DFT results

Formula & System & Theory & Remark & Relative energy (polar phase set to zero) [meV per 8-atom cell] \\
\hline
monolayer NbOBr$_{2}$ in the NbOI$_{2}$ structure & in a form with no polar shift, on its own relaxed lattice & r2SCAN meta-GGA & not checked against measurements & 22.90 \\
NbOI$_{2}$-type monolayer NbOI$_{2}$ & -2% in-plane biaxial strain, no polar off-centering, same unit cell as the polar structure & DFT-LDA & not checked against measurements; it has no polar well & 0.0 \\
monolayer NbOCl$_{2}$ in the NbOI$_{2}$ structure & at +2% biaxial strain, in a form with the cell's two metals shifted opposite ways, on the polar form's lattice & DFT (PBEsol) & not checked against measurements & 13.38 \\